{"formula": "amorphous In-Ga-Zn oxide (In:Ga:Zn = 2:1:1)", "case": "O atom (bonded to 1 In, 1 Ga and 1 Zn at 1.80 to 2.10 Å), defect-free, quenched sample 1", "xc": "r2SCAN with semicore states", "remark": "such values missed their lab check; a learned potential made the glass", "C_Q(¹⁷O) [MHz]": 4.45}
{"formula": "cobalt (Co)", "sg": "P6_3/mmc", "case": "isolated [0001] nanowire with a diameter of 0.45 nm, made, longitudinal transport at 300 K, 6 atoms per period", "xc": "RPBE on rescaled PBEsol geometries", "remark": "not checked against measurements", "ballistic Landauer conductance [G₀]": 4.13, "area-normalized ballistic conductance [×10¹⁵ S/m²]": 1.95, "ballistic G/A as a fraction of the bulk value": 1.46, "relative conductivity σ/σ_bulk (constant-τ approximation, same τ for both)": 1.73, "percentage of ballistic conductance carried by majority-spin electrons [%]": 36}
{"formula": "H–N bond cleavage in adsorbed NH on Mo(110), leaving H* and N*", "xc": "r2SCAN+rVV10//rev-vdW-DF2", "remark": "not checked against measurements", "energy of reaction with all species adsorbed separately [eV]": -0.25}
{"formula": "gaseous Si3H8", "case": "name: trisilane", "xc": "CCSD(T)//ωB97X-D3(BJ)", "remark": "not checked against measurements; the ion is at best metastable", "AEA [eV]": -0.18, "anion vertical detachment energy [eV]": 0.81}
{"formula": "gas-phase dissociative electron attachment e⁻ + SbH2(iPr) → SbH2 + iPr⁻", "xc": "PBE0-D3(BJ)//ωB97X-D3(BJ)", "remark": "not checked against measurements", "reaction threshold energy from thermochemistry at 0 K [eV]": 2.45}
{"formula": "α-quartz GeO2", "sg": "P3121", "case": "In on Ge's site", "xc": "DD-RSH-CAM", "remark": "the host's gap may be too wide; this method missed its lab check", "transition level ε(0/-) measured from the VBM [eV]": 3.73, "transition level ε(0/-) measured down from the CBM [eV]": 4.94}
{"formula": "bare Cu(111)", "case": "reaction HfCp(NMe2)3 → C11H22HfN3* + H* (by C-H scission; HfCp(NMe2)3 = (cyclopentadienyl)tris(dimethylamido)hafnium) at a full inhibitor layer of hexafluoroacetylacetone (enol) (bound by Hhfac → C5HO2F6* + ½ H2; 2.7 per nm²), less one molecule per cell,, 1.48 nm² cell, gas at 10 Pa", "xc": "transition-state theory on r2SCAN+rVV10", "remark": "not checked against measurements; a product has no bond to the surface, and might desorb; an unconfirmed saddle; assumes that the H is carried off; the inhibitors move aside, over an unknown barrier; with estimated vibrations", "log10 of the net rate per site in s⁻¹ at 150 °C, ignoring competing reactions": 4.1, "log10 of the net rate per site in s⁻¹ at 250 °C, ignoring competing reactions": 3.9, "log10 of the net rate per site in s⁻¹ at 350 °C, ignoring competing reactions": 3.3}
{"formula": "an O vacancy holding two H in amorphous InGaZnO4 of low density (5.53 g/cm³)", "xc": "HSE06 (relaxed in HSE06)", "remark": "a learned potential made the glass; not checked against measurements", "site-to-site spread (1σ) in the lowest elementary-step reaction barrier from two metal-coordinated H to H2 at charge 0 [eV]": 0.34, "site-to-site standard deviation of the lowest single-hop barrier from two metal-bound H atoms to one metal-bound H and a hydroxyl group in charge state 0 [eV]": 0.67}
{"formula": "hydroxylated (101) face of α-cristobalite SiO2 with 4.9 OH nm⁻² present as single silanols", "case": "band of the symmetric Mo-Cl stretch of Cl bonded to Mo (one mode per cell) at the reacting site before the step O-MoCl4* + H2O → O-MoCl3(OH)* + HCl (earlier: MoCl5 binds at O-H and loses Cl as HCl), cell area 1.6 nm²", "xc": "r2SCAN+rVV10", "remark": "not checked against measurements; less sure, as it couples to atoms that were held", "per-cell infrared absorption intensity for light polarized normal to the surface [km/mol]": 19}
{"formula": "Ti(HBr)(NH2)* fragmentation step giving Ti(NH2)* + HBr* on a TiN(100) slab with an N/Ti mixed termination", "xc": "rev-vdW-DF2", "remark": "freeing the products takes more than this barrier; a reactant or product has no intact minimum", "Ti–Br distance in the transition state, breaking bond [Å]": 3.61, "ν‡ (magnitude of the imaginary frequency, fixed slab) [cm-1]": 34, "total net Bader charge of the adsorbed species in the TS geometry [e]": 0.15, "ZPVE correction to the forward barrier height [eV]": 0.05}
{"formula": "Si(110), with one H on each top Si atom", "case": "band of the rock of CH3 bonded to Si (mixed with the antisymmetric Si-C stretch of CH3 bonded to Si; the 3rd highest in wavenumber of 3 such; 2 modes per cell) at the reacting site after the step Si-H* + SiMe3(NMe2) → Si-SiMe3* + HNMe2, 1.3 nm² cell", "xc": "r2SCAN+rVV10", "remark": "the product may have lower forms", "minimum harmonic wavenumber among the band's modes [cm-1]": 679, "harmonic frequency ω of the band's highest-frequency mode [cm-1]": 691}
{"formula": "ligand-exchange equilibrium [Ti(OH)4(H2O)2] + CH4N2O ⇌ [TiO(CH4N2O)(OH)2(H2O)2] + H2O in water", "case": "ligand, in any protonation state: urea", "xc": "PBE0-D3(BJ)/SMD//B3LYP-D4 with no outer waters", "remark": "not checked against measurements, and ωB97M-V/SMD's mean absolute error on binding constants is 8.1 log units", "log K at 25 °C": 0.7}
{"formula": "clean (0001) surface of ruthenium", "case": "reaction [C2H3O2]* + HfI4 → I* + [C2H3O2]HfI3* at a full inhibitor layer of acetic acid (bound by AcOH → C2H3O2* + ½ H2; 7.6 per nm²), less one molecule per cell,, 1.57 nm² supercell, gas pressure 10 Pa", "xc": "transition-state theory on r2SCAN+rVV10", "remark": "not checked against measurements; a higher saddle may lie on the way; from a constrained structure, not a true saddle; the top may be a constrained point on the way into the layer; with estimated vibrations", "log10 of the prefactor of the reaction from the adsorbed state in s⁻¹ at 250 °C": 13.0, "log10 of the first-order rate constant for reaction of the adsorbed species, in s⁻¹, at 250 °C": 6.6}
{"formula": "monoclinic As2Se3", "sg": "P21/c", "case": "interstitial W", "xc": "HSE06", "remark": "a lower state may be missing; spin-orbit coupling matters here, and is left out; less sure for a partly filled d or f shell; this method missed its lab check", "transition level ε(3+/+) measured from the VBM [eV]": 0.48, "transition level ε(3+/+) measured down from the CBM [eV]": 1.57, "transition level ε(+/0) measured from the VBM [eV]": 0.96, "transition level ε(+/0) measured down from the CBM [eV]": 1.10, "transition level ε(0/2-) measured from the VBM [eV]": 1.56, "transition level ε(0/2-) measured down from the CBM [eV]": 0.50}
{"formula": "(Zn, Ta)-codoped w-AlN with Zn on 16.7% and Ta on 8.33% of cation sites", "case": "cell and ions relaxed to zero stress, single Al36Zn8Ta4N48 SQS cell", "xc": "r2SCAN", "remark": "the same calculation in r2SCAN+rVV10 missed its lab check", "ε_∞,⊥": 4.81, "extraordinary component of the high-frequency dielectric tensor, E ∥ c": 5.08}
{"formula": "the reaction MoOCl2* → MoCl2* + O* on Si-terminated tetragonal MoSi2(112)", "xc": "RPBE//rev-vdW-DF2", "activation barrier relative to the adsorbed reactant [eV]": 0.26}
{"formula": "free-standing monolayer 1H-MoS2 with a 21.8°, Mo-Mo-bonded 5-7 tilt boundary and one adsorbed Zn atom", "xc": "r2SCAN+rVV10", "remark": "not checked against measurements; leaving the opening costs more", "energy barrier for passing through the monolayer from the landing site [eV]": 0.85}
{"formula": "BN", "sg": "F-43m", "case": "interstitial H, charge -1, no free-carrier scattering, 1e20 defects/cm³", "xc": "r2SCAN + T-matrix and Boltzmann transport", "remark": "this method missed its lab check on dopants that give free carriers; the defect's scattering is probably a little low", "thermal conductivity (lattice part, 200 K) [W/mK]": 830, "thermal conductivity (lattice part, 400 K) [W/mK]": 334, "thermal conductivity (lattice part, 600 K) [W/mK]": 266}
{"formula": "perovskite SrTiO3 with 3 Sr replaced by Ba in a supercell of 4 formula units", "case": "lowest arrangement found, (001) film clamped to the lattice of SrRuO3, space group P4mm, pseudocubic axes a ≤ b, single domain at 0 K and fixed strain", "xc": "LDA", "remark": "the same calculation in r2SCAN+rVV10 missed its lab check; for one orientation of the dopants; the cell is polar, so this may be a frozen ferroelectric's response; omits the quantum motion that keeps real SrTiO3 non-polar", "isotropic average of the static dielectric tensor": 109, "out-of-plane static dielectric constant": 37.1, "static dielectric constant along a": 145, "static dielectric tensor component ε_bb": 145, "static permittivity ε_c": 37.1}
{"formula": "bare Si0.5Ge0.5(100), with buckled dimers (p(2×2))", "case": "C atom (in C2H6Al; bonded to 3 H and Al, and to Si of the surface) of reacted AlMe3 (split into C2H6Al (on Ge and Si) and CH3 (on Si)), coverage 0.82 per nm²", "xc": "HSE06 ΔSCF on r2SCAN+rVV10 geometries", "remark": "its lab check passed, but had no case like this; one random arrangement of the alloy; other products may be lower", "C 1s core-electron binding energy (CEBE) from the adsorbate-free substrate's vacuum level on a scale anchored to one measured line [eV]": 289.96}
{"formula": "Si dangling bond with three C neighbors and an added F atom near the 4H-SiC(0001)/Al2O3 interface", "case": "in the 4H-SiC, 0.9 Å away from interface 1 with Al2O3, Si face (0001)", "xc": "HSE06", "remark": "one site in one model; the site was built around H, so may be tight; a lower structure may be missing; not checked against measurements", "binding energy of F relative to a free F atom (positive if bound), charge state 0 before and after binding [eV]": 6.14, "E_b(F) (free-atom reference, E_F = E_V of 4H-SiC, positive if bound) [eV]": 4.49, "energy cost of removing the bound F as a free atom with E_F at mid-gap of 4H-SiC [eV]": 6.06, "F binding energy relative to the gas-phase atom (positive when bound, electron chemical potential at the 4H-SiC CBM) [eV]": 5.53}
{"formula": "amorphous oxide of Ga and Zn in the atomic ratio 2:1", "case": "O atom (bonded to 2 Ga and 1 Zn at 1.83 to 2.02 Å), defect-free quenched configuration #1", "xc": "r2SCAN", "remark": "such values missed their lab check; a learned potential made the glass", "C_Q(¹⁷O) [MHz]": 6.16, "electric field gradient asymmetry parameter": 0.20}
{"formula": "HCHO adsorbed on the (131) surface of C54-phase TiSi2 with mixed Si/Ti termination (lattice parameters a < b < c)", "xc": "rev-vdW-DF2", "remark": "this method missed its lab check", "surface binding energy of the adsorbate, E_b (negative if bound) [eV]": -2.31, "formation energy w.r.t. CH4(g) + H2O(g) + H2(g) [eV]": 0.03}
{"formula": "gas-phase dissociative ionization e⁻ + SiPhCl3 → SiPhCl2⁺ + Cl + 2 e⁻", "xc": "r2SCAN-D4//ωB97X-D3(BJ)", "remark": "not checked against measurements", "reaction threshold energy from thermochemistry at 0 K [eV]": 11.47}
{"formula": "CH2NC adsorbed on CoSi(100) exposing both Co and Si atoms", "xc": "optB88-vdW//rev-vdW-DF2", "remark": "the same calculation in rev-vdW-DF2 missed its lab check", "formation energy w.r.t. CH4(g) + NH3(g) + H2(g) [eV]": 3.03}
{"formula": "clean AlN (11-20) facet", "case": "reaction Mg (adatom) + Al (top layer) → Mg (top layer) + Al (adatom) (incorporation of an adatom), 1.07 nm² surface cell", "xc": "rev-vdW-DF2//r2SCAN+rVV10", "remark": "not checked against measurements", "ΔE of incorporation (negative = energetically favorable) [eV]": 0.57}
{"formula": "ordered Ga0.125Al0.875N", "sg": "Cm", "case": "Zn(Al), chemically ordered alloy, 2a site, 4 N neighbors, mean bond length 1.90 Å", "xc": "DD-RSH-CAM", "remark": "a lower state may be missing; this method missed its lab check on levels", "0–0 transition energy for electron capture starting from charge state 0 [eV]": 4.58, "relaxation energy E_rel (electron capture, initial charge 0) [eV]": 0.85, "mean phonon energy ħω for electron capture at q = 0 [meV]": 70, "Huang–Rhys factor (lower bound) for electron capture in the 0 charge state": 12.1, "classical barrier for electron capture by multiphonon emission at a center of charge 0 [eV]": 4.11, "E_em (radiative e⁻ capture, initial charge 0) [eV]": 3.74}
{"formula": "amorphous Al2O3 with 7.2 OH groups/nm²", "case": "C atom (bonded to 2 H, O and C) of intact adsorbed SiMe3(OEt), surface coverage 0.90 nm⁻²", "xc": "r2SCAN ΔSCF on r2SCAN+rVV10 geometries", "remark": "its lab check passed, but had no case like this; one small patch, and a learned potential made the glass; the surface is metastable, as it has a lower form", "C 1s core-electron binding energy (CEBE) from the adsorbate-free substrate's vacuum level on a scale anchored to one measured line [eV]": 292.33}
{"formula": "freestanding ZrO2 membrane with (211) faces and 5 cation layers, derived from the antipolar orthorhombic Pbca polymorph", "case": "indexing cell 10.1 Å × 5.3 Å × 5.1 Å, H2O uptake of 8 per 91 Å² per side", "xc": "r2SCAN+rVV10", "remark": "not checked against measurements", "effective coordination number (ECoN) of cation layer 1, counted from the surface (average of the two surfaces)": 6.7, "effective coordination number (ECoN) of cation layer 2, counted from the surface (average of the two surfaces)": 6.8, "effective coordination number (ECoN) of cation layer 3, counted from the surface (average of the two surfaces)": 6.9}
{"formula": "palladium monosilicide (PdSi)", "sg": "Pnma", "case": "randomly distributed substitutional Pd on Si sites, defect-to-lattice-site ratio 6.2:100, corresponding to 12% of the silicon positions", "xc": "r2SCAN on PBEsol geometries", "remark": "a cell changed shape, which a film might not allow", "approx. Si share of PDOS(E_F) [%]": 19, "approx. Pd share of PDOS(E_F) [%]": 81}
{"formula": "reaction Al(N(CH3)2)2(EtCp)* → Al(N(CH3)2)2* + (EtCp)* on Al/Ni-terminated NiAl(110)", "xc": "harmonic transition-state theory on r2SCAN+rVV10//rev-vdW-DF2", "remark": "the same calculation in rev-vdW-DF2 missed its lab check on barriers; an earlier saddle may be higher", "log10 of the forward rate constant in s⁻¹ at 200 °C": 8.5, "log10 of the forward rate constant in s⁻¹ at 300 °C": 9.5, "log10 of the forward rate constant in s⁻¹ at 400 °C": 10.2, "log10 of the reverse rate coefficient in s⁻¹ per surface site at 300 °C, for unit coverages of the reacting species": 6.3, "common logarithm of the reaction probability per molecule striking the surface from the gas at 300 °C": 0.0}
{"formula": "amorphous TiO2 with 4.1 OH per nm²", "case": "reaction C4H12NSi* + H2O → C4H13NOSi + H* at a full inhibitor layer of bis(dimethylamino)dimethylsilane (bound by SiMe2(NMe2)2 + H* → SiC4H12N* + C2H7N; 2.0 per nm²), 1.46 nm² cell", "xc": "r2SCAN+rVV10", "remark": "one patch of a glass that a learned potential made", "QTAIM charge of the reacting Ti atom at the transition state [e]": 2.34, "QTAIM charge of the reacting Si atom at the transition state [e]": 3.07, "QTAIM charge of the reacting N atom at the transition state [e]": -1.49, "QTAIM charge of the reacting H atom at the transition state [e]": 0.63}